First-principles data

With r2SCAN, we obtain for an O atom (neighbours Ga at 1.88 Å (which has 4 O), Zn at 1.99 Å (4 O), Zn at 2.00 Å (4 O), In at 2.48 Å (5 O); 2.78 Å from the defect) at an O vacancy (charge +1; the missing O was bonded to 2 In and 2 Zn; nearest metals Zn at 1.8 Å, In at 2.0 Å, Zn at 2.1 Å, In at 2.4 Å and Ga at 3.4 Å) in amorphous InGaZnO4 (cooled at 270 K/ps) (remark: not checked against measurements; a learned potential made the glass; it may ionize in a larger cell; this form is never the stable one in HSE06) a ¹⁷O isotropic hfcc of -80.0 MHz, a principal value of A(¹⁷O) with the smallest magnitude of -74.0 MHz, a principal ¹⁷O HFCC (middle in magnitude) of -75.0 MHz and a largest-magnitude ¹⁷O A-tensor principal component of -93.0 MHz.
Calculations on an Ag atom occupying a Hf lattice site (Ag_Hf) in monoclinic HfO₂ (net spin 1 μB at charge -2 and 0 μB at charge -3) with DD-r2SCAN (remark: such values missed their lab check) yield an Eem^vert (e⁻ capture, initial q = -2) of 1.86 eV and a vertical absorption energy for exciting an electron from the defect at charge -3 to the conduction band of 4.31 eV.
Calculations on Mo(N(CH₃)₂)* → Mo* + N(CH₃)₂* on Mo(110) with RPBE//rev-vdW-DF2 yield an Ea from the adsorbed reactant of 0.55 eV.
With transition-state theory on ωB97M-V//r2SCAN+rVV10, we obtain for the reaction O-[C4H12NSi]* + Ru(EtCp)(NC4H4) → O-Ru(NC4H4)* + [C4H12NSi]EtCp (Ru(EtCp)(NC4H4) = (ethylcyclopentadienyl)(pyrrolyl)ruthenium) at a full inhibitor layer of bis(dimethylamino)dimethylsilane (bound by SiMe2(NMe2)2 + H* → SiC4H12N* + C2H7N; 0.7 per nm²) on methylated amorphous SiO2 (a model of SiOCH), with 2.8 Si-CH3 and 1.4 OH per nm² (1.45 nm² cell, gas at 10 Pa) (remark: not checked against measurements; a higher saddle may lie on the way; no saddle was found; one patch of a glass that a learned potential made; the products lie above the transition state; the slab may have a lower form; with estimated vibrations) a lg(r_net / s⁻¹) per site, competing pathways excluded, T = 150 °C of -41.8, a lg(r_net / s⁻¹) per site, competing pathways excluded, T = 250 °C of -33.1 and a lg(r_net / s⁻¹) per site, competing pathways excluded, T = 350 °C of -27.7.
Calculations on an adlayer of Cp on Ru(10-15) (1.69 nm² cell) with rev-vdW-DF2 (remark: a forced packing, past saturation) yield a work function at an adsorbate density of 4.7 nm⁻² of 4.30 eV and a mean atoms-in-molecules (Bader) net charge per adsorbate at 4.7 per square nanometre of -0.45 e.
With HISS, we obtain for Cu on Si's site in diamond cubic Si (Fd-3m) (net spin 0 μB at charge -1 and 1 μB at charge -2) (remark: the spin is unsure; this method missed its lab check) an ε(2-/-) − Ev of 1.10 eV and an Ec − ε(2-/-) of 0.32 eV. Experimentally, Si (Fd-3m) has a defect level below the conduction band of 0.16 eV (for Cu, double acceptor, substitutional).
With transition-state theory on rev-vdW-DF2//r2SCAN+rVV10, we obtain for H2 adsorbed on a full inhibitor layer of hexamethyldisilazane (bound by SiMe3(NHSiMe3) + H* → SiC3H9* + SiC3H11N; 2.7 per nm²) on amorphous Al₂O₃ with 7.2×10¹⁴ OH/cm² (1.11 nm² cell, gas at 10 Pa) (remark: r2SCAN+rVV10 missed its lab check on layers' densities and losses; one patch of a glass that a learned potential made; the slab has a lower form) a log10 of the equilibrium fractional coverage by the intact molecule at 250 °C, ignoring reactions of -8.2.
Calculations on CH₂CHCH₂* → CH₂CCH₂* + H* on Ir(211) with harmonic transition-state theory on rev-vdW-DF2 (remark: this method missed its lab check on barriers) yield a log10 k_fwd (s⁻¹) at 200 °C of 6.2, a log10 k_fwd (s⁻¹) at 300 °C of 7.2, a log10 k_fwd (s⁻¹) at 400 °C of 8.0 and a log10 of the reverse reaction rate per site in s⁻¹ at unit coverages and 300 °C of 7.9.